Computed values

Q: What does r²SCAN+D3(BJ)-ATM give for Mg2CdZnTe4 (space group P-42m)?
A: The static dielectric constant is 8.7.